Calculations on Ga1 Lu1 O3 [P2/m] with DFT-PBEsol yield a mean distance d_avg of the 4 nearest atoms from the Lu site of 2.071 angstrom.